{"compound": "boron nitride", "space_group": "F-43m", "system": "struck B lattice atom, 4-fold coordinated by N, 184 atoms in the cell, 0 K, knock-on direction ≈3° from [-1-1-1] and 68° from an outward bond vector, N atom 4.7 Å ahead and 0.2 Å off that line, one run with recoil energy 61.6 eV", "method": "r²SCAN molecular dynamics", "number of boron vacancies remaining": 1, "number of nitrogen vacancies remaining": 0.00, "residual misplaced atom count (interstitial, shifted or anti-site)": 1, "N_repl (same-species replacements)": 0.00, "distance between the initial and final positions of the primary knock-on atom (PKA) [Å]": 0.0}